r2SCAN meta-GGA gives the Zn3Ga10GeAs14(0 0 1) surface (C2) a surface energy γ of 0.7 J/m^2.

r2SCAN meta-GGA gives KCu3O4 (P4/mmm) a ΔH_f of -0.9 eV per atom.

a learned potential, on slabs that it relaxed and DFT didn't predicts that YTeCl (Pnma) has a weighted surface energy ⟨γ⟩ from the Wulff construction (slabs optimised with an ML potential, not with DFT) of 0.26 J/m^2, an area fraction of the dominant facet family in the Wulff shape (MLIP-relaxed slabs, no DFT relaxation) of 47 %, a flatness of the equilibrium crystal shape from slabs relaxed with a machine-learning potential rather than DFT of 2.01, a Wulff shape elongation (MLIP-relaxed slabs, no DFT relaxation) of 1.61 and a Wulff particle sphericity Ψ (surface slabs relaxed by a machine-learning force field, not DFT) of 0.77.

r2SCAN meta-GGA gives Ni5Ir2Al5Si3 (Pmm2) a bulk elastic modulus of 192 GPa.

HSE06 hybrid DFT predicts that pyrochlore lutetium pyrogermanate (Fd-3m) has a computed band-gap energy (incl. SOC) of 5.29 eV and a ΔE vs. competing phases of 6 meV/atom.

DFT (PBEsol) predicts that CsRb3InHf2ZrSbO12 (P1) has a V/N of 17 Å^3/atom.

r2SCAN+U gives the CsCoSiO4(1 0 0) surface (Pna21) (on: anion) an energy of adsorption E_ad of H bound to an anion of -1.50 eV.

r2SCAN meta-GGA predicts that the V2W2IrPt3(1 1 6) surface (I-4m2) has a WF of 4.8 eV.

r2SCAN+rVV10 gives SbSe2 (C2/m) a computed ΔE (lowest direct gap − fundamental gap, free-standing 1L) of 0.49 eV, an IP of the freestanding monolayer of 5.25 eV, a work function difference ΔΦ between the two faces of a free-standing layer of 0.00 eV, a computed band gap increase from bulk to freestanding monolayer of 0.39 eV and a total magnetic moment per area of an isolated single layer of 0 μB per nm².

r2SCAN meta-GGA predicts that NbRuAu (Pmma) has a calculated density of 13.18 g/cm3, an energy of cohesion of 5.55 eV per atom and an electronic DOS g(E_F) of 0.68 per eV per atom.

r2SCAN0 predicts that Ba7Ca8GeO16 (Pmn21) has a V/N of 17 Å^3/atom.

r2SCAN meta-GGA predicts that the Sc2TiN3(1 1 0) surface (I4/mmm) has a surface energy γ of 1.3 J/m^2.

r2SCAN meta-GGA predicts that Ba2TaSb3 (Pnma) has a calculated density of 6.05 g/cm3, a ΔE vs. competing phases of 122 meV/atom and an energy of cohesion of 4.05 eV per atom.

r2SCAN+rVV10 gives InGa3Sb2As2 (C2) a V/N of 27 Å^3/atom.

r2SCAN meta-GGA gives YMnFeSi2 (I-4m2) a shear modulus of 82 GPa and a Young modulus of 196 GPa.

r2SCAN meta-GGA gives CsPd4As2 (R-3m) a ΔH_f of -0.4 eV per atom.